Simulation summary

With GGA-PBE, we obtain for the (110) surface of MnFePtCo (P4mm) (8.2 Å film) a magnetic moment of 2.24 μB per atom.

Calculations on L10 MgIn (110) (6.9 Å film) with PW91 yield an average DOS within approximately ±0.2 eV of the Fermi level of 0.609 states/eV per atom.